crystal & symmetry & case & functional & cell volume per atom [Å³/atom] \\
\hline
NbPtSe2Te2 & P2/m & at 2 GPa & PBE+D3(BJ) & 23.0 \\